{"formula": "bare copper(111)", "case": "reaction RuCpEt(CO)2 → Ru(C5H5)(CO)2* + Et* (RuCpEt(CO)2 = dicarbonyl(cyclopentadienyl)(ethyl)ruthenium), A = 0.88 nm² per cell", "xc": "r2SCAN+rVV10", "remark": "the saddle may be that of another motion", "Bader partial charge on the reacting Cu atom in the transition-state structure [e]": 0.11, "Bader partial charge on the reacting Ru atom in the transition-state structure [e]": 0.76, "Bader partial charge on the reacting C atom in the transition-state structure [e]": -0.23}